Simulation summary

r²SCAN run on CoAlGe (P4/nmm) finished: density of electronic states g(E) within roughly 0.4 eV on either side of the Fermi level = 0.361 states/eV per atom, spin polarization near the Fermi level = 18.09 %, largest local spin magnetic moment μ_spin = 0.662 μ_B
HISS run on SrCa₂Au (P4/mmm) finished: density of electronic states g(E) within roughly 0.4 eV on either side of the Fermi level = 0.737 states/eV per atom
N12 run on VIr2Te3Se3 (Cm) finished: density of electronic states g(E) within roughly 0.4 eV on either side of the Fermi level = 0.553 states/eV per atom, spin polarization near the Fermi level = 26.45 %, largest local spin magnetic moment μ_spin = 1.309 μ_B
HISS run on Ti3Rh2Pt2 (C2/m), Zn substituting for Pt, 1 in 8 finished: density of electronic states g(E) within roughly 0.4 eV on either side of the Fermi level = 0.428 states/eV per atom
GGA-PBEsol run on Al₄Ti₂C₅ (R3̄m) finished: density of electronic states g(E) within roughly 0.4 eV on either side of the Fermi level = 0.190 states/eV per atom
GGA-PBEsol run on Ti2Mo3 (R-3m) finished: density of electronic states g(E) within roughly 0.4 eV on either side of the Fermi level = 1.008 states/eV per atom
HISS run on Zn₃PbSe₄ (Pm3̄m) finished: density of electronic states g(E) within roughly 0.4 eV on either side of the Fermi level = 0.127 states/eV per atom, isotropic shear modulus μ (Hill approximation) = 33.54 GPa, E_VRH = 86.78 GPa, VRH Poisson's ratio = 0.294, longitudinal sound velocity v_l (polycrystalline) = 4.066 km/s, isotropic aggregate V_S = 2.197 km/s
r2SCAN+rVV10+SOC run on A15 Nb₃Pt (Pm3̄n), Ni on the Pt site, 25% Ni doping (remark: doubtful: the average over energy may be far from the value at the Fermi level itself, and can even change the other way) finished: density of electronic states g(E) within roughly 0.4 eV on either side of the Fermi level = 1.012 states/eV per atom
r2SCAN+SOC run on Hf6PdAs2 (P31m), Ta substituting for Hf (4-fold site), 1 in 18 finished: density of electronic states g(E) within roughly 0.4 eV on either side of the Fermi level = 0.559 states/eV per atom
vdW-DF-cx run on Ca₆RhPt (P3̄1c), neutral vacancy on the Rh sublattice, supercell size: 32 atoms finished: density of electronic states g(E) within roughly 0.4 eV on either side of the Fermi level = 0.568 states/eV per atom
HSE run on Pd₂CuIn (P4/mmm), Co on the Cu site, on 1 of 8 sublattice sites (remark: doubtful) finished: density of electronic states g(E) within roughly 0.4 eV on either side of the Fermi level = 0.220 states/eV per atom, spin polarization near the Fermi level = -5.41 %
WC run on CaNi₂Zn₃ (P6/mmm) finished: density of electronic states g(E) within roughly 0.4 eV on either side of the Fermi level = 0.493 states/eV per atom
r2SCAN+rVV10 run on iron metagermanate clinopyroxene finished: density of electronic states g(E) within roughly 0.4 eV on either side of the Fermi level = 0.148 states/eV per atom, spin polarization near the Fermi level = -94.11 %, largest local spin magnetic moment μ_spin = 3.599 μ_B
r2SCAN+SOC run on Al (aluminium) (Fm3̄m) finished: density of electronic states g(E) within roughly 0.4 eV on either side of the Fermi level = 0.357 states/eV per atom
HSE run on HfNbNiGe2 (C2/m) finished: density of electronic states g(E) within roughly 0.4 eV on either side of the Fermi level = 0.363 states/eV per atom
GGA-PBEsol run on quadruple perovskite NaCu₃V₄O₁₂, Zn on the Cu site, on 1 of 6 sublattice sites finished: density of electronic states g(E) within roughly 0.4 eV on either side of the Fermi level = 0.333 states/eV per atom